When a Zn atom (with a share of the trapped electrons; neighbours O at 1.94, 2.14 and 2.19 Å; nearest metal In at 2.58 Å; 3.68 Å from the defect) at interstitial H (charge -1; as a hydroxyl; nearest metals Ga at 2.5 Å, Ga at 2.5 Å, Zn at 2.6 Å, Zn at 3.0 Å and In at 3.3 Å) in amorphous InGaZnO4 is calculated with DFT-r2SCAN (remark: such values missed their lab check; a learned potential made the glass; it may ionize in a larger cell; metals trap two of the electrons, and in HSE06 such forms are almost never as stable as charge +1; includes a lasting rearrangement of the glass), the quadrupole coupling C_Q of ⁶⁷Zn is -21.5 MHz and the field-gradient asymmetry η is 0.84.